## Hf3Zr2C5 (I4/mmm)
HISS results
theoretical E_g: 0.00 eV

## (100) AgCd₂GaS₄ surface (I4̄2m), film 8.6 angstroms in thickness
GGA-PBEsol results
valence band maximum below the vacuum level: 6.20 eV

## Ti₃Cu₂O (P4₁32), Mn-for-Cu substitution, sublattice concentration 1/8
TM results
remark: doubtful: it includes the strain energy of another functional's geometry
energy of substitution: 0.20 eV

## NaYP₂O₇ (P2₁), Ge-for-P substitution (site 1 of 2), sublattice concentration 1/8
B3LYP results
theoretical widest gap in the density of states around E_F: 4.976 eV
theoretical ε(lowest unoccupied) − ε(highest occupied): 1.998 eV
total spin moment m_s of the cell: 1 Bohr magnetons
largest on-site spin moment: 0.653 Bohr magnetons

## RbCrCl3 (C2/c), neutral H interstitial, 40-atom cell, from the pure elements
MACE-MPA-0 (machine-learned potential) results
remark: not the ground state
formation energy E_f: 0.65 eV

## Sn₃S₄Se₂, P-for-Se substitution in a sheet, 16.7% P doping
GGA-PBEsol results
theoretical widest gap in the density of states around E_F: 0.625 eV
theoretical ε(lowest unoccupied) − ε(highest occupied): 0.000 eV

## VCr₈ (I4/mmm)
r2SCAN meta-GGA results
lattice constant a: 8.533 Å
cell parameter along the c axis: 2.842 Å
ρ: 7.493 g/cm^3
mean NN distance: 2.441 Å
minimum interatomic distance: 2.418 Å

## ordered Ba₀.₅Sr₀.₅S₆ (C2)
r2SCAN meta-GGA results
average distance from Ba to its 8 nearest neighbors: 3.298 Å
average distance from Sr to its 8 nearest neighbors: 3.181 Å

## Sc₃Co₂Pd (P4/mmm), neutral antisite Co on the Pd sublattice, supercell size: 24 atoms
GGA-PBEsol results
electronic density of states near the Fermi level (within about 0.4 eV): 0.550 states/eV per atom
degree of spin polarisation around E_F: 12.90 %
total spin moment m_s of the cell: 3.088 Bohr magnetons
largest on-site spin moment: 0.613 Bohr magnetons

## WPt3 (Pmmn), (100) surface, 9.1 Å film
r2SCAN+SOC results
electronic density of states near the Fermi level (within about 0.2 eV): 0.708 states/eV per atom

## α-quartz SiO2 (P3221), Li substituting for Si, 16.7% Li
r2SCAN meta-GGA results
total spin moment m_s of the cell: 3 Bohr magnetons
largest on-site spin moment: 0.653 Bohr magnetons

## Zr₅C₄N (C2/m), neutral vacant Zr site (site 3 of 3), 30-atom supercell, elemental reference states
r2SCAN+D3(BJ) results
formation energy E_f: 9.37 eV

## (001) Ti₂NbIn surface (Cmcm), film 7.1 angstroms in thickness
r2SCAN meta-GGA results
work function Φ: 4.31 eV

## (001) Sc₃Hf₂N₄ surface (C2/m), film 13.4 angstroms in thickness
GGA-PBEsol results
electronic density of states near the Fermi level (within about 0.2 eV): 0.472 states/eV per atom

## TaPt₄Zn₃ (P4/mmm)
HSE06 hybrid DFT results
elastic stiffness coefficient c33: 261.5 GPa
elastic stiffness coefficient c44: 99.48 GPa
Voigt-Reuss-Hill Poisson ratio ν_VRH: 0.308

## (100) GaSb surface (I4̄m2), film 10.9 angstroms in thickness
r2SCAN meta-GGA results
mean NN distance: 2.883 Å
slab thickness between the outermost nuclei: 9.546 Å
minimum interatomic distance: 2.881 Å

## (001) SrPtH₄ surface (Immm), film 3.5 angstroms in thickness
HSE06 hybrid DFT results
valence band maximum below the vacuum level: 6.46 eV

## Hf₂TaMoGe₂ (Pmc2₁)
WC results
remark: doubtful: it includes the strain energy of another functional's geometry
mixing energy relative to HfMoGe and HfTaGe in the Pnma structure: -42.61 meV/atom

## Ti₃Ge (Pm3̄n)
HSE06 hybrid DFT results
electronic density of states near the Fermi level (within about 0.4 eV): 1.080 states/eV per atom

## CsSc₃Cu₂Te₆ (C2/m), neutral vacant Cu site, 36-atom supercell, elemental reference states
MACE-MPA-0 (machine-learned potential) results
formation energy E_f: 0.21 eV

## (110) MgNi₂Al surface (P4/mmm), film 8.1 angstroms in thickness
HSE06 hybrid DFT results
remark: doubtful: it includes the strain energy of another functional's geometry
surface energy γ: 1.49 J/m2

## Mg₂GeO₄ (I4₁/amd), Ni-for-Mg substitution, sublattice concentration 1/8
BLYP results
total spin moment m_s of the cell: 2 Bohr magnetons
largest on-site spin moment: 1.520 Bohr magnetons

## RhZn₇ (Fm3̄m), neutral antisite Zn on the Rh sublattice, supercell size: 32 atoms
WC results
electronic density of states near the Fermi level (within about 0.4 eV): 0.276 states/eV per atom

## (101̄0) WCo₄Al surface (P3̄m1), film 4.0 angstroms in thickness
WC results
remark: doubtful: it includes the strain energy of another functional's geometry
surface energy γ: 2.90 J/m2